amorphous HfO2 with 6.7 OH per nm², reaction O-H* + HfCl4 → O-HfCl3* + HCl at a full inhibitor layer of p-toluidine (bound by toluidine + OH* → C7H8N* + H2O; 4.2 per nm²), 1.19 nm² cell by optB88-vdW//r2SCAN+rVV10 (remark: not checked against measurements; one patch of a glass that a learned potential made; other bonds change too) => reaction energy with the products still adsorbed, referenced to the separated reactants 0.33 eV, reaction energy including product desorption, relative to the separated reactants 0.77 eV